DFT results

PBE+D3(BJ) run on W2SSe3 (space group P2/m) finished: minimum first-shell coordination distance d_min of S = 2.405 Å, longest S bond length in the first coordination shell = 2.413 Å
GGA-PBEsol run on Zn5S3Te2 (space group C2) finished: minimum first-shell coordination distance d_min of S = 2.333 Å, longest S bond length in the first coordination shell = 2.358 Å
PBE+D3(BJ) run on monoclinic HfSnS3Se (space group Cm, no. 8) finished: minimum first-shell coordination distance d_min of S = 2.533 Å, longest S bond length in the first coordination shell = 2.667 Å
GGA-PBEsol run on monoclinic Mo2SbS2 (space group P2_1/m, no. 11) finished: minimum first-shell coordination distance d_min of S = 2.343 Å, longest S bond length in the first coordination shell = 2.549 Å
PBE+D3(BJ) run on monoclinic HfZrS4 (space group P2/m, no. 10) finished: minimum first-shell coordination distance d_min of S = 2.534 Å, longest S bond length in the first coordination shell = 2.557 Å
GGA-PBEsol run on monoclinic CdMnSSe (space group Cm, no. 8) finished: minimum first-shell coordination distance d_min of S = 2.376 Å, longest S bond length in the first coordination shell = 2.546 Å
GGA-PBE run on monoclinic iron arsenic sulfide (space group P2_1/c, no. 14) (remark: doubtful) finished: minimum first-shell coordination distance d_min of S = 2.190 Å, longest S bond length in the first coordination shell = 2.411 Å
rev-vdW-DF2 run on monoclinic Pd2SeS3 (space group Pc, no. 7) finished: minimum first-shell coordination distance d_min of S = 2.099 Å, longest S bond length in the first coordination shell = 2.347 Å
GGA-PBE run on monoclinic NaLi2Bi3S6 (space group C2/m, no. 12) finished: minimum first-shell coordination distance d_min of S = 2.722 Å, longest S bond length in the first coordination shell = 2.887 Å
LDA run on monoclinic SnGeS2 (space group Cm, no. 8), biaxial ε∥ = +1.5%, (001) plane (remark: doubtful) finished: minimum first-shell coordination distance d_min of S = 2.536 Å
PBE+D3(BJ) run on monoclinic MoCrO3S3 (space group Pm, no. 6) finished: minimum first-shell coordination distance d_min of S = 2.000 Å, longest S bond length in the first coordination shell = 2.148 Å
GGA-PBE run on Ge3SSeTe (space group Cm) finished: minimum first-shell coordination distance d_min of S = 2.486 Å, longest S bond length in the first coordination shell = 2.560 Å
GGA-PBEsol run on monoclinic MgCd3S2Se2 (space group Cm, no. 8) finished: minimum first-shell coordination distance d_min of S = 2.480 Å, longest S bond length in the first coordination shell = 2.561 Å
GGA-PBE run on dwornikite (H2NiSO5) finished: minimum first-shell coordination distance d_min of S = 1.479 Å, longest S bond length in the first coordination shell = 1.507 Å
GGA-PBE run on tetragonal GeBiGaS4 (space group I-4m2, no. 119), at 1.5 GPa (remark: doubtful) finished: minimum first-shell coordination distance d_min of S = 2.376 Å
PBE+D3(BJ) run on monoclinic In6Te2Se3S (space group Cm, no. 8) finished: minimum first-shell coordination distance d_min of S = 2.546 Å, longest S bond length in the first coordination shell = 2.581 Å
PBE+D3(BJ) run on W4Se7S (space group Cm) finished: minimum first-shell coordination distance d_min of S = 2.410 Å, longest S bond length in the first coordination shell = 2.417 Å
PBE+D3(BJ) run on monoclinic TaMo3S5Se3 (space group Pm, no. 6) finished: minimum first-shell coordination distance d_min of S = 2.405 Å, longest S bond length in the first coordination shell = 2.438 Å
PBE+D3(BJ) run on monoclinic ZrPtS4 (space group C2/m, no. 12) finished: minimum first-shell coordination distance d_min of S = 2.424 Å, longest S bond length in the first coordination shell = 2.565 Å
GGA-PBEsol run on Cd3ZnS2Se2 (space group Pm) finished: minimum first-shell coordination distance d_min of S = 2.337 Å, longest S bond length in the first coordination shell = 2.547 Å
GGA-PBEsol run on monoclinic AgS (space group C2/c, no. 15) finished: minimum first-shell coordination distance d_min of S = 2.412 Å, longest S bond length in the first coordination shell = 2.517 Å
r²SCAN+D3(BJ) run on As4SeS (space group Pc) finished: minimum first-shell coordination distance d_min of S = 2.224 Å, longest S bond length in the first coordination shell = 2.224 Å
PBE+D3(BJ) run on monoclinic HfSn2S6 (space group C2/m, no. 12) finished: minimum first-shell coordination distance d_min of S = 2.544 Å, longest S bond length in the first coordination shell = 2.608 Å
PBE+D3(BJ) run on monoclinic Mo4SSe6Te (space group Pm, no. 6) finished: minimum first-shell coordination distance d_min of S = 2.397 Å, longest S bond length in the first coordination shell = 2.412 Å
GGA-PBEsol run on monoclinic Zn4Se2STe (space group Pm, no. 6) finished: minimum first-shell coordination distance d_min of S = 2.326 Å, longest S bond length in the first coordination shell = 2.386 Å
PBE+D3(BJ) run on monoclinic HfPtS2Se2 (space group Pm, no. 6) finished: minimum first-shell coordination distance d_min of S = 2.414 Å, longest S bond length in the first coordination shell = 2.579 Å
GGA-PBE run on monoclinic Cd4S3Se (space group Cm, no. 8) finished: minimum first-shell coordination distance d_min of S = 2.565 Å, longest S bond length in the first coordination shell = 2.593 Å
PBE+D3(BJ) run on SnPtS2Se2 (space group Pm) finished: minimum first-shell coordination distance d_min of S = 2.434 Å, longest S bond length in the first coordination shell = 2.609 Å
r²SCAN run on Pb5S4Se (space group C2/m) finished: minimum first-shell coordination distance d_min of S = 2.970 Å, longest S bond length in the first coordination shell = 3.032 Å
PBE+D3(BJ) run on monoclinic SnPtS4 (space group P2/m, no. 10) finished: minimum first-shell coordination distance d_min of S = 2.403 Å, longest S bond length in the first coordination shell = 2.579 Å
PBE+D3(BJ) run on WMo3S5Se3 (space group Pm) finished: minimum first-shell coordination distance d_min of S = 2.394 Å, longest S bond length in the first coordination shell = 2.413 Å
PBE+D3(BJ) run on monoclinic MoSSe (space group Cm, no. 8) finished: minimum first-shell coordination distance d_min of S = 2.392 Å, longest S bond length in the first coordination shell = 2.412 Å